{"formula": "bare (0001) β-Si3N4", "case": "Cl atom (bonded to Si of the surface) of reacted BCl3 (split into BCl2 (on N and Si) and Cl (on Si)), coverage 0.67 per nm²", "xc": "r2SCAN+rVV10", "remark": "the surface is metastable, as it has a lower form; other products may be lower", "Cl–Si(surf) bond length [Å]": 2.03, "vertical offset Δz from the highest non-H atom of the pre-adsorption surface [Å]": 1.6}
{"formula": "am-SiO2 with a surface OH concentration of 4.1 per nm²", "case": "Cl atom (in Cl5Si2; bonded to Si; one of 5 alike) of the adsorbed product of the step O-H* + Si2Cl6 → O-Si(SiCl3)Cl2* + HCl (SiCl3 = trichlorosilyl), coverage 0.69 per nm²", "xc": "r2SCAN+rVV10", "remark": "one small patch, and a learned potential made the glass; the surface is metastable, as it has a lower form; the product may have lower forms", "length of the Cl–Si bond [Å]": 2.03, "vertical offset Δz from the highest non-H atom of the pre-adsorption surface [Å]": 0.6}
{"formula": "bare NiSi(010), in the setting Pnma, whose b is the shortest axis", "case": "Cl atom (in ClH2Si; bonded to Si, and to Ni of the surface) of reacted SiH2Cl2 (split into ClH2Si (on Ni and Si) and Cl (on Si)), coverage 0.89 per nm²", "xc": "r2SCAN+rVV10", "remark": "the thin slab distorts; the surface is metastable, as it has a lower form; other products may be lower", "length of the Cl–Si bond [Å]": 2.15, "Cl–Ni(surf) bond length [Å]": 2.45, "vertical offset Δz from the highest non-H atom of the pre-adsorption surface [Å]": 2.5}
{"formula": "dimerized Si(100) (2×1) fully covered by OH/H pairs, one per dimer, with the OH groups in line along one side of the row", "case": "Cl atom (bonded to Si of the surface) of reacted SiHCl3 (split into Cl2H2OSi (with OH from the slab, with no bond to the surface) and Cl (on Si)), coverage 0.85 per nm²", "xc": "r2SCAN+rVV10", "remark": "other products may be lower", "Cl–Si(surf) bond length [Å]": 2.10, "vertical offset Δz from the highest non-H atom of the pre-adsorption surface [Å]": 0.4}
{"formula": "Ru(0001) surface with a 1/4 ML p(2×2) oxygen adlayer in hcp hollow sites", "case": "Cl atom (bonded to Si, and to Ru of the surface) of intact adsorbed Si(nPr)Cl3, coverage 0.99 per nm²", "xc": "r2SCAN+rVV10", "remark": "at best metastable, as a reacted form is lower", "length of the Cl–Si bond [Å]": 2.11, "Cl–Ru(surf) bond length [Å]": 2.62, "vertical offset Δz from the highest non-H atom of the pre-adsorption surface [Å]": 1.4}
{"formula": "hydroxylated α-Al2O3 (0001) facet with bridge-bonded OH at a surface concentration of 15.3/nm²", "case": "Cl atom (in C3H7Cl2Si; bonded to Si; accepting an H bond from O; one of 2 alike) of the adsorbed product of the step O-H* + Si(nPr)Cl3 → O-Si(nPr)Cl2* + HCl, coverage 0.73 per nm²", "xc": "r2SCAN+rVV10", "remark": "the product may have lower forms", "length of the Cl–Si bond [Å]": 2.10, "H···A distance as acceptor A in O–H···A [Å]": 2.18, "vertical offset Δz from the highest non-H atom of the pre-adsorption surface [Å]": 2.7}
{"formula": "clean (110) surface of molybdenum", "case": "Cl atom (bonded to Si, and to Mo of the surface) of intact adsorbed SiH2Cl2, coverage 0.89 per nm²", "xc": "r2SCAN+rVV10", "remark": "at best metastable, as a reacted form is lower", "length of the Cl–Si bond [Å]": 2.26, "Cl–Mo(surf) bond length [Å]": 2.59, "vertical offset Δz from the highest non-H atom of the pre-adsorption surface [Å]": 2.6}
{"formula": "hydroxylated m-HfO2(-111) slab with 2.3 singly coordinated and 2.3 bridge-bonded OH groups per nm² of surface", "case": "Cl atom (in ClSi; bonded to Si, and to Hf of the surface) of reacted SiCl2 (split into ClSi (on Hf and O) and Cl (on Hf)), coverage 0.76 per nm²", "xc": "r2SCAN+rVV10", "remark": "other products may be lower", "length of the Cl–Si bond [Å]": 2.18, "Cl–Hf(surf) bond length [Å]": 2.90, "vertical offset Δz from the highest non-H atom of the pre-adsorption surface [Å]": 1.0}